Relaxed structures from a DFT study of RuCp2 adsorbed on Ru(10-15) precovered with 8.9 NH per nm²

They can include metastable forms and reference structures, such as a clean host or a free molecule. Learned potentials proposed many of the starting structures, and made any amorphous part.

A slab (C10H25N15Ru101), relaxed in rev-vdW-DF2 with the first 50 atoms held:
151
Lattice="14.2115 0 0 -6.4626 11.9131 0 0 0 27.5" pbc="T T F"
Ru 7.378 0.919 6
Ru 6.086 3.301 6
Ru 4.793 5.684 6
Ru 3.501 8.067 6
Ru 2.208 10.449 6
Ru 0.273 0.148 6.134
Ru -1.02 2.53 6.134
Ru -2.312 4.913 6.134
Ru -3.605 7.296 6.134
Ru -4.897 9.678 6.134
Ru 4.793 1.058 6.803
Ru 3.501 3.441 6.803
Ru 2.208 5.824 6.803
Ru 0.916 8.206 6.803
Ru -0.377 10.589 6.803
Ru 11.899 0.287 6.937
Ru 10.607 2.67 6.937
Ru 9.314 5.053 6.937
Ru 8.022 7.435 6.937
Ru 6.729 9.818 6.937
Ru 2.208 1.198 7.607
Ru 0.916 3.581 7.607
Ru -0.377 5.963 7.607
Ru -1.669 8.346 7.607
Ru -2.962 10.729 7.607
Ru 9.314 0.427 7.741
Ru 8.022 2.81 7.741
Ru 6.729 5.192 7.741
Ru 5.437 7.575 7.741
Ru 4.144 9.957 7.741
Ru -0.377 1.338 8.41
Ru -1.669 3.72 8.41
Ru -2.962 6.103 8.41
Ru -4.254 8.485 8.41
Ru -5.547 10.868 8.41
Ru 6.729 0.567 8.544
Ru 5.437 2.949 8.544
Ru 4.144 5.332 8.544
Ru 2.852 7.714 8.544
Ru 1.559 10.097 8.544
Ru 11.25 1.477 9.214
Ru 9.957 3.86 9.214
Ru 8.665 6.242 9.214
Ru 7.372 8.625 9.214
Ru 6.08 11.008 9.214
Ru 4.144 0.706 9.348
Ru 2.852 3.089 9.348
Ru 1.559 5.471 9.348
Ru 0.267 7.854 9.348
Ru -1.026 10.237 9.348
Ru 8.659 1.635 10.008
Ru 7.386 3.984 10.006
Ru 6.086 6.394 10.024
Ru 4.791 8.766 10.003
Ru 3.509 11.145 10.026
Ru 1.563 0.835 10.114
Ru 0.256 3.225 10.11
Ru -1.035 5.604 10.117
Ru -2.326 7.984 10.108
Ru -3.617 10.383 10.115
Ru 6.095 1.766 10.805
Ru 4.784 4.133 10.798
Ru 3.482 6.529 10.8
Ru 2.2 8.89 10.8
Ru 0.903 11.289 10.796
Ru 13.178 0.976 10.928
Ru 11.886 3.374 10.94
Ru 10.602 5.74 10.939
Ru 9.298 8.131 10.926
Ru 8.035 10.527 10.936
Ru 3.448 1.891 11.59
Ru 2.131 4.239 11.563
Ru 0.877 6.644 11.59
Ru -0.456 9.004 11.562
Ru -1.705 11.39 11.585
Ru 10.646 1.103 11.859
Ru 9.318 3.514 11.895
Ru 8.024 5.934 11.864
Ru 6.757 8.264 11.855
Ru 5.441 10.686 11.864
Ru -0.299 4.451 12.349
Ru -1.604 6.852 12.348
Ru -4.16 11.621 12.344
Ru 0.978 2.075 12.365
Ru -2.898 9.216 12.365
Ru 5.351 5.993 12.466
Ru 2.77 10.75 12.467
Ru 7.903 1.135 12.68
Ru 6.555 3.624 12.677
Ru 3.973 8.322 12.658
N 9.56 2.038 13.243
Ru 11.363 4.623 13.226
N 5.634 9.217 13.221
Ru 12.66 2.199 13.276
Ru 4.105 3.762 13.328
N 8.216 4.512 13.256
Ru 2.816 6.177 13.333
Ru 10.039 7.032 13.277
Ru 1.546 8.525 13.338
Ru 8.777 9.341 13.271
Ru 0.225 10.911 13.319
Ru 7.443 11.795 13.274
N 11.789 0.217 13.373
Ru 5.456 1.424 13.361
N 7.903 7.391 13.359
N -5.096 11.114 14.045
N -1.196 3.962 14.084
N -2.501 6.368 14.086
N 0.156 1.623 14.159
H 9.92 2.172 14.197
H 8.49 4.722 14.226
H 7.413 7.148 14.228
N -3.727 8.778 14.162
H 5.973 9.398 14.176
H 4.847 11.877 14.249
N 6.958 0.621 14.422
N 5.631 3.116 14.426
N 3.087 7.837 14.427
N 3.321 4.895 14.699
N 0.775 9.666 14.704
H -0.756 4.153 14.992
H -2.103 6.63 14.996
H -4.677 11.342 14.953
H 0.523 1.835 15.094
H -3.342 8.98 15.093
H 6.231 5.783 15.315
H 7.246 0.75 15.399
H 8.212 2.697 15.363
H 5.957 3.29 15.387
H 3.394 8 15.393
H 3.797 5.163 15.571
H 1.265 9.944 15.567
H 10.401 4.173 15.973
H 8.44 7.231 16.072
C 6.563 5.991 16.336
C 8.56 2.936 16.366
C 9.714 3.724 16.693
C 7.716 6.754 16.732
Ru 7.919 4.707 17.471
C 5.899 5.543 17.528
C 7.937 2.526 17.593
H 4.991 4.946 17.571
H 7.043 1.912 17.688
C 9.8 3.804 18.122
C 7.759 6.773 18.165
C 8.704 3.064 18.678
H 10.567 4.328 18.686
C 6.64 6.025 18.657
H 8.509 7.273 18.772
H 8.497 2.928 19.736
H 6.391 5.859 19.701

A slab (C10H25N15Ru101), relaxed in rev-vdW-DF2 with the first 50 atoms held:
151
Lattice="14.2115 0 0 -6.4626 11.9131 0 0 0 27.5" pbc="T T F"
Ru 7.378 0.919 6
Ru 6.086 3.301 6
Ru 4.793 5.684 6
Ru 3.501 8.067 6
Ru 2.208 10.449 6
Ru 0.273 0.148 6.134
Ru -1.02 2.53 6.134
Ru -2.312 4.913 6.134
Ru -3.605 7.296 6.134
Ru -4.897 9.678 6.134
Ru 4.793 1.058 6.803
Ru 3.501 3.441 6.803
Ru 2.208 5.824 6.803
Ru 0.916 8.206 6.803
Ru -0.377 10.589 6.803
Ru 11.899 0.287 6.937
Ru 10.607 2.67 6.937
Ru 9.314 5.053 6.937
Ru 8.022 7.435 6.937
Ru 6.729 9.818 6.937
Ru 2.208 1.198 7.607
Ru 0.916 3.581 7.607
Ru -0.377 5.963 7.607
Ru -1.669 8.346 7.607
Ru -2.962 10.729 7.607
Ru 9.314 0.427 7.741
Ru 8.022 2.81 7.741
Ru 6.729 5.192 7.741
Ru 5.437 7.575 7.741
Ru 4.144 9.957 7.741
Ru -0.377 1.338 8.41
Ru -1.669 3.72 8.41
Ru -2.962 6.103 8.41
Ru -4.254 8.485 8.41
Ru -5.547 10.868 8.41
Ru 6.729 0.567 8.544
Ru 5.437 2.949 8.544
Ru 4.144 5.332 8.544
Ru 2.852 7.714 8.544
Ru 1.559 10.097 8.544
Ru 11.25 1.477 9.214
Ru 9.957 3.86 9.214
Ru 8.665 6.242 9.214
Ru 7.372 8.625 9.214
Ru 6.08 11.008 9.214
Ru 4.144 0.706 9.348
Ru 2.852 3.089 9.348
Ru 1.559 5.471 9.348
Ru 0.267 7.854 9.348
Ru -1.026 10.237 9.348
Ru 8.671 1.594 9.984
Ru 7.386 4.01 10.033
Ru 6.079 6.366 9.99
Ru 4.814 8.782 10.011
Ru 3.499 11.136 9.973
Ru 1.545 0.866 10.097
Ru 0.275 3.229 10.142
Ru -1.038 5.602 10.097
Ru -2.321 7.985 10.118
Ru -3.588 10.366 10.088
Ru 6.07 1.785 10.809
Ru 4.814 4.127 10.819
Ru 3.508 6.501 10.83
Ru 2.185 8.893 10.825
Ru 0.912 11.264 10.803
Ru 13.189 0.986 10.905
Ru 11.882 3.382 10.902
Ru 10.553 5.745 10.943
Ru 9.286 8.149 10.915
Ru 7.969 10.482 10.939
Ru 3.464 1.838 11.548
Ru 0.901 6.66 11.625
Ru -0.435 9.016 11.608
Ru 9.305 3.457 11.732
Ru 2.231 4.287 11.661
Ru 6.726 8.276 11.713
Ru 5.477 10.646 11.744
Ru -1.743 11.373 11.698
Ru 10.62 1.131 11.797
Ru 7.985 5.894 11.753
Ru -4.282 11.578 12.268
Ru -1.704 6.842 12.419
Ru -3.021 9.157 12.355
Ru 7.908 1.255 12.492
Ru 1.024 2.106 12.459
Ru -0.421 4.432 12.466
Ru 4.209 8.376 12.47
Ru 6.853 3.69 12.638
Ru 2.796 10.716 12.573
Ru 5.394 5.946 12.658
Ru 12.561 2.231 13.215
N 4.44 11.587 13.179
Ru 7.449 11.817 13.237
Ru 5.466 1.363 13.316
N 10.53 2.534 13.285
Ru 4.151 3.747 13.333
Ru 11.067 4.593 13.336
N -0.039 6.198 13.297
Ru 9.873 7.004 13.252
Ru 1.602 8.634 13.346
Ru 2.974 6.242 13.358
Ru 0.352 11.004 13.434
N 2.132 3.44 13.529
Ru 8.63 9.45 13.515
N -1.6 11.381 13.741
N -0.006 1.645 14.115
N -2.682 6.365 14.098
Ru 7.24 7.191 14.098
N -3.836 8.74 14.145
N -5.002 11.298 14.076
H 10.098 2.227 14.16
N -1.42 3.954 14.193
H 4.689 11.818 14.151
H 1.636 3.917 14.3
H 0.278 6.377 14.263
H 4.725 9.166 14.33
N 7.133 0.847 14.372
N 4.452 5.438 14.403
N 1.945 10.293 14.375
H -2.313 11.036 14.39
C 8.315 3.588 14.481
H 8.46 2.518 14.584
C 5.771 8.925 14.624
N 2.143 7.359 14.735
C 6.813 9.995 14.673
N 4.564 2.407 14.772
C 9.449 4.528 14.768
C 7.087 4.149 14.879
H 6.47 11.052 14.864
H -4.75 11.592 15.031
H 0.303 1.904 15.061
H 3.701 1.936 15.094
H -1.069 4.155 15.139
H -2.378 6.538 15.064
H -3.464 8.819 15.1
C 8.776 5.806 15.192
H 6.244 3.554 15.252
H 2.294 10.523 15.313
H 7.315 0.979 15.375
H 4.789 5.545 15.364
C 7.35 5.503 15.38
H 10.024 4.133 15.634
H 2.613 7.662 15.6
C 7.856 9.484 15.558
C 6.027 7.984 15.67
H 9.295 6.393 15.954
H 5.296 7.329 16.142
C 7.389 8.203 16.067
H 8.49 10.134 16.17
H 6.855 5.754 16.327
H 7.878 7.671 16.882

A slab (C10H25N15Ru101), relaxed in rev-vdW-DF2 with the first 50 atoms held:
151
Lattice="14.2115 0 0 -6.4626 11.9131 0 0 0 27.5" pbc="T T F"
Ru 7.378 0.919 6
Ru 6.086 3.301 6
Ru 4.793 5.684 6
Ru 3.501 8.067 6
Ru 2.208 10.449 6
Ru 0.273 0.148 6.134
Ru -1.02 2.53 6.134
Ru -2.312 4.913 6.134
Ru -3.605 7.296 6.134
Ru -4.897 9.678 6.134
Ru 4.793 1.058 6.803
Ru 3.501 3.441 6.803
Ru 2.208 5.824 6.803
Ru 0.916 8.206 6.803
Ru -0.377 10.589 6.803
Ru 11.899 0.287 6.937
Ru 10.607 2.67 6.937
Ru 9.314 5.053 6.937
Ru 8.022 7.435 6.937
Ru 6.729 9.818 6.937
Ru 2.208 1.198 7.607
Ru 0.916 3.581 7.607
Ru -0.377 5.963 7.607
Ru -1.669 8.346 7.607
Ru -2.962 10.729 7.607
Ru 9.314 0.427 7.741
Ru 8.022 2.81 7.741
Ru 6.729 5.192 7.741
Ru 5.437 7.575 7.741
Ru 4.144 9.957 7.741
Ru -0.377 1.338 8.41
Ru -1.669 3.72 8.41
Ru -2.962 6.103 8.41
Ru -4.254 8.485 8.41
Ru -5.547 10.868 8.41
Ru 6.729 0.567 8.544
Ru 5.437 2.949 8.544
Ru 4.144 5.332 8.544
Ru 2.852 7.714 8.544
Ru 1.559 10.097 8.544
Ru 11.25 1.477 9.214
Ru 9.957 3.86 9.214
Ru 8.665 6.242 9.214
Ru 7.372 8.625 9.214
Ru 6.08 11.008 9.214
Ru 4.144 0.706 9.348
Ru 2.852 3.089 9.348
Ru 1.559 5.471 9.348
Ru 0.267 7.854 9.348
Ru -1.026 10.237 9.348
Ru 8.66 1.634 10.006
Ru 7.386 3.985 10.005
Ru 6.087 6.395 10.027
Ru 4.792 8.766 10.007
Ru 3.509 11.146 10.025
Ru 1.562 0.834 10.114
Ru 0.256 3.225 10.11
Ru -1.036 5.603 10.116
Ru -2.326 7.985 10.109
Ru -3.617 10.382 10.115
Ru 6.094 1.765 10.802
Ru 4.783 4.134 10.797
Ru 3.482 6.53 10.801
Ru 2.201 8.89 10.798
Ru 0.902 11.289 10.798
Ru 13.178 0.976 10.927
Ru 11.886 3.374 10.94
Ru 10.602 5.74 10.94
Ru 9.297 8.13 10.929
Ru 8.035 10.525 10.937
Ru 3.446 1.892 11.586
Ru 2.131 4.239 11.563
Ru 0.877 6.643 11.587
Ru -0.456 9.006 11.563
Ru -1.704 11.388 11.585
Ru 10.644 1.103 11.865
Ru 9.317 3.512 11.883
Ru 8.025 5.935 11.867
Ru 6.756 8.263 11.864
Ru 5.441 10.688 11.864
Ru -0.297 4.453 12.348
Ru -1.602 6.852 12.348
Ru -4.158 11.621 12.344
Ru 0.978 2.074 12.365
Ru -2.897 9.217 12.366
Ru 5.351 5.992 12.468
Ru 2.771 10.748 12.466
Ru 7.899 1.14 12.674
Ru 6.555 3.623 12.674
Ru 3.972 8.323 12.665
N 9.551 2.05 13.242
N 8.219 4.502 13.247
Ru 11.361 4.62 13.226
N 5.632 9.222 13.224
Ru 12.663 2.199 13.276
Ru 4.105 3.764 13.326
Ru 2.818 6.174 13.334
Ru 10.039 7.029 13.279
Ru 1.539 8.521 13.332
Ru 8.777 9.338 13.273
Ru 0.226 10.916 13.326
Ru 7.447 11.796 13.272
N 11.806 0.223 13.372
Ru 5.455 1.419 13.352
N 7.902 7.381 13.375
N -5.094 11.112 14.044
N -1.196 3.963 14.081
N -2.5 6.365 14.083
N 0.159 1.624 14.16
H 9.897 2.204 14.198
H 8.534 4.698 14.208
H 7.426 7.119 14.249
N -3.726 8.776 14.161
H 5.974 9.413 14.177
H 4.891 11.894 14.263
N 6.958 0.643 14.421
N 5.632 3.109 14.419
N 3.072 7.832 14.43
N 3.349 4.904 14.703
N 0.769 9.655 14.702
H -0.765 4.154 14.993
H -2.103 6.622 14.995
H -4.674 11.34 14.952
H 2.833 11.637 14.988
H 0.525 1.834 15.096
H -3.35 8.971 15.096
H 7.246 0.8 15.396
H 5.941 3.25 15.388
H 3.351 7.968 15.408
H 3.848 5.165 15.566
H 1.277 9.941 15.553
C 3.308 11.785 15.962
H 9.366 2.049 16.408
H 4.183 9.761 16.409
C 9.798 1.097 16.712
C 4.009 10.788 16.72
H -0.423 11.048 16.723
C 0.126 11.045 17.663
H 0.826 8.913 17.81
C 10.508 0.852 17.933
C 4.46 11.393 17.938
Ru 2.273 11.484 17.862
C 0.791 9.912 18.239
H 6.373 1.247 18.4
C 6.768 0.245 18.548
H 10.704 1.582 18.714
H 5.027 10.901 18.724
C 1.377 10.324 19.48
C 1.076 11.714 19.672
H 1.941 9.694 20.162
H 7.837 0.408 20.523

A slab (C10H25N15Ru101), relaxed in rev-vdW-DF2 with the first 50 atoms held:
151
Lattice="14.2115 0 0 -6.4626 11.9131 0 0 0 27.5" pbc="T T F"
Ru 7.378 0.919 6
Ru 6.086 3.301 6
Ru 4.793 5.684 6
Ru 3.501 8.067 6
Ru 2.208 10.449 6
Ru 0.273 0.148 6.134
Ru -1.02 2.53 6.134
Ru -2.312 4.913 6.134
Ru -3.605 7.296 6.134
Ru -4.897 9.678 6.134
Ru 4.793 1.058 6.803
Ru 3.501 3.441 6.803
Ru 2.208 5.824 6.803
Ru 0.916 8.206 6.803
Ru -0.377 10.589 6.803
Ru 11.899 0.287 6.937
Ru 10.607 2.67 6.937
Ru 9.314 5.053 6.937
Ru 8.022 7.435 6.937
Ru 6.729 9.818 6.937
Ru 2.208 1.198 7.607
Ru 0.916 3.581 7.607
Ru -0.377 5.963 7.607
Ru -1.669 8.346 7.607
Ru -2.962 10.729 7.607
Ru 9.314 0.427 7.741
Ru 8.022 2.81 7.741
Ru 6.729 5.192 7.741
Ru 5.437 7.575 7.741
Ru 4.144 9.957 7.741
Ru -0.377 1.338 8.41
Ru -1.669 3.72 8.41
Ru -2.962 6.103 8.41
Ru -4.254 8.485 8.41
Ru -5.547 10.868 8.41
Ru 6.729 0.567 8.544
Ru 5.437 2.949 8.544
Ru 4.144 5.332 8.544
Ru 2.852 7.714 8.544
Ru 1.559 10.097 8.544
Ru 11.25 1.477 9.214
Ru 9.957 3.86 9.214
Ru 8.665 6.242 9.214
Ru 7.372 8.625 9.214
Ru 6.08 11.008 9.214
Ru 4.144 0.706 9.348
Ru 2.852 3.089 9.348
Ru 1.559 5.471 9.348
Ru 0.267 7.854 9.348
Ru -1.026 10.237 9.348
Ru 8.66 1.635 10.004
Ru 7.386 3.984 10.004
Ru 6.086 6.396 10.026
Ru 4.792 8.766 10.006
Ru 3.509 11.145 10.026
Ru 1.562 0.833 10.114
Ru 0.256 3.225 10.11
Ru -1.034 5.604 10.117
Ru -2.326 7.985 10.109
Ru -3.618 10.383 10.115
Ru 6.094 1.765 10.803
Ru 4.783 4.134 10.794
Ru 3.482 6.529 10.802
Ru 2.2 8.891 10.8
Ru 0.903 11.288 10.795
Ru 13.177 0.976 10.927
Ru 11.886 3.375 10.94
Ru 10.603 5.74 10.939
Ru 9.298 8.13 10.927
Ru 8.034 10.525 10.937
Ru 3.446 1.89 11.588
Ru 2.131 4.24 11.563
Ru 0.879 6.645 11.589
Ru -0.456 9.007 11.562
Ru -1.706 11.39 11.588
Ru 10.643 1.108 11.863
Ru 9.318 3.511 11.887
Ru 8.027 5.934 11.863
Ru 6.754 8.263 11.871
Ru 5.44 10.686 11.87
Ru -0.296 4.453 12.348
Ru -1.599 6.854 12.348
Ru -4.164 11.619 12.345
Ru 0.976 2.073 12.365
Ru -2.899 9.217 12.366
Ru 5.351 5.991 12.467
Ru 2.77 10.75 12.467
Ru 7.905 1.138 12.67
Ru 6.555 3.625 12.671
Ru 3.968 8.322 12.661
N 9.551 2.047 13.248
N 8.218 4.505 13.248
Ru 11.362 4.622 13.225
N 5.627 9.221 13.233
Ru 12.661 2.202 13.277
Ru 4.104 3.759 13.321
Ru 2.82 6.175 13.34
Ru 10.041 7.029 13.276
Ru 1.539 8.525 13.337
Ru 8.777 9.338 13.273
Ru 0.221 10.921 13.322
Ru 7.443 11.796 13.276
N 11.789 0.23 13.368
Ru 5.463 1.421 13.356
N 7.914 7.374 13.369
N -5.098 11.111 14.049
N -1.195 3.966 14.081
N -2.497 6.367 14.081
H 11.3 0.004 14.242
N 0.155 1.624 14.162
H 9.88 2.2 14.211
H 8.525 4.699 14.211
H 7.461 7.088 14.245
N -3.725 8.775 14.162
H 5.938 9.396 14.2
N 6.976 0.642 14.418
N 5.634 3.115 14.417
N 3.072 7.837 14.43
N 3.339 4.89 14.701
N 0.741 9.659 14.7
H -0.764 4.159 14.993
H -2.102 6.622 14.994
H -4.673 11.341 14.954
H 0.529 1.843 15.093
H -3.339 8.971 15.093
H 5.541 7.086 15.241
H 3.735 10.336 15.228
H 7.273 0.819 15.385
H 5.943 3.268 15.385
H 3.408 8.019 15.386
H 3.846 5.13 15.564
H 1.214 9.952 15.565
H 7.791 8.438 16.012
H 6.02 11.588 16.071
C 5.859 7.291 16.265
C 4.052 10.491 16.262
C 7.042 7.998 16.673
C 5.248 11.152 16.707
C 5.151 6.893 17.45
Ru 5.281 9.076 17.394
H 2.377 9.529 17.43
C 3.327 10.06 17.425
H 4.216 6.337 17.483
C 7.062 8.032 18.106
C 5.256 11.129 18.14
C 5.895 7.351 18.586
C 4.072 10.454 18.584
H 7.83 8.493 18.721
H 6.027 11.553 18.779
H 5.624 7.202 19.628
H 3.785 10.278 19.617

A slab (C10H25N15Ru101), relaxed in rev-vdW-DF2 with the first 50 atoms held:
151
Lattice="14.2115 0 0 -6.4626 11.9131 0 0 0 27.5" pbc="T T F"
Ru 7.378 0.919 6
Ru 6.086 3.301 6
Ru 4.793 5.684 6
Ru 3.501 8.067 6
Ru 2.208 10.449 6
Ru 0.273 0.148 6.134
Ru -1.02 2.53 6.134
Ru -2.312 4.913 6.134
Ru -3.605 7.296 6.134
Ru -4.897 9.678 6.134
Ru 4.793 1.058 6.803
Ru 3.501 3.441 6.803
Ru 2.208 5.824 6.803
Ru 0.916 8.206 6.803
Ru -0.377 10.589 6.803
Ru 11.899 0.287 6.937
Ru 10.607 2.67 6.937
Ru 9.314 5.053 6.937
Ru 8.022 7.435 6.937
Ru 6.729 9.818 6.937
Ru 2.208 1.198 7.607
Ru 0.916 3.581 7.607
Ru -0.377 5.963 7.607
Ru -1.669 8.346 7.607
Ru -2.962 10.729 7.607
Ru 9.314 0.427 7.741
Ru 8.022 2.81 7.741
Ru 6.729 5.192 7.741
Ru 5.437 7.575 7.741
Ru 4.144 9.957 7.741
Ru -0.377 1.338 8.41
Ru -1.669 3.72 8.41
Ru -2.962 6.103 8.41
Ru -4.254 8.485 8.41
Ru -5.547 10.868 8.41
Ru 6.729 0.567 8.544
Ru 5.437 2.949 8.544
Ru 4.144 5.332 8.544
Ru 2.852 7.714 8.544
Ru 1.559 10.097 8.544
Ru 11.25 1.477 9.214
Ru 9.957 3.86 9.214
Ru 8.665 6.242 9.214
Ru 7.372 8.625 9.214
Ru 6.08 11.008 9.214
Ru 4.144 0.706 9.348
Ru 2.852 3.089 9.348
Ru 1.559 5.471 9.348
Ru 0.267 7.854 9.348
Ru -1.026 10.237 9.348
Ru 8.661 1.635 10.005
Ru 7.387 3.985 10.005
Ru 6.086 6.395 10.025
Ru 4.792 8.766 10.004
Ru 3.507 11.146 10.025
Ru 1.562 0.834 10.115
Ru 0.255 3.226 10.111
Ru -1.035 5.602 10.117
Ru -2.326 7.985 10.109
Ru -3.618 10.382 10.115
Ru 6.094 1.765 10.802
Ru 4.784 4.134 10.795
Ru 3.482 6.529 10.801
Ru 2.2 8.891 10.799
Ru 0.903 11.289 10.797
Ru 13.176 0.977 10.927
Ru 11.887 3.375 10.943
Ru 10.602 5.738 10.94
Ru 9.298 8.13 10.928
Ru 8.034 10.525 10.936
Ru 3.447 1.89 11.587
Ru 2.131 4.24 11.566
Ru 0.877 6.643 11.591
Ru -0.456 9.008 11.563
Ru -1.705 11.389 11.587
Ru 10.644 1.107 11.869
Ru 9.321 3.511 11.887
Ru 8.022 5.933 11.864
Ru 6.756 8.262 11.861
Ru 5.438 10.687 11.86
Ru -1.599 6.856 12.342
Ru -4.161 11.62 12.346
Ru 0.981 2.073 12.364
Ru -0.299 4.449 12.357
Ru -2.898 9.216 12.367
Ru 5.352 5.992 12.466
Ru 2.771 10.751 12.467
Ru 7.903 1.139 12.672
Ru 6.557 3.624 12.671
Ru 3.971 8.324 12.657
N 9.55 2.048 13.25
N 8.221 4.503 13.246
Ru 11.368 4.618 13.232
N 5.631 9.221 13.219
Ru 12.659 2.201 13.282
Ru 4.109 3.766 13.324
Ru 2.821 6.179 13.337
Ru 10.028 7.031 13.266
Ru 1.542 8.526 13.335
Ru 8.774 9.34 13.271
Ru 0.227 10.919 13.326
Ru 7.441 11.784 13.264
N 11.788 0.214 13.373
Ru 5.459 1.42 13.353
N 7.899 7.381 13.373
N -5.097 11.112 14.046
N 0.156 1.603 14.147
N -1.189 3.961 14.098
N -2.512 6.379 14.064
H 9.882 2.206 14.211
H 8.532 4.698 14.208
H 7.426 7.119 14.248
N -3.729 8.773 14.159
H 5.972 9.408 14.172
H 4.847 11.869 14.247
N 6.97 0.644 14.418
N 5.634 3.111 14.416
N 3.082 7.843 14.427
N 3.368 4.915 14.702
N 0.758 9.659 14.7
H -0.763 4.138 15.02
H -2.132 6.682 14.967
H -4.68 11.341 14.956
H 0.546 1.759 15.081
H -3.351 8.964 15.095
H 7.256 0.822 15.388
H 5.938 3.255 15.387
H 0.038 6.406 15.433
H 3.392 8.007 15.392
H 3.867 5.185 15.562
H 1.221 9.92 15.583
H 1.766 3.292 15.848
C -0.198 6.41 16.498
H -2.232 5.421 16.642
H -0.584 2.234 16.842
C 1.454 3.221 16.891
C -1.389 5.904 17.133
C 0.226 2.684 17.415
H 1.617 7.407 17.362
C 0.646 6.944 17.523
H 3.204 4.172 17.933
Ru 0.337 4.81 17.885
C 2.222 3.711 17.998
C -1.271 6.132 18.545
C 0.242 2.847 18.84
C -0.011 6.772 18.786
C 1.474 3.484 19.2
H -2.011 5.87 19.296
H -0.541 2.535 19.526
H 0.372 7.082 19.755
H 1.79 3.74 20.208
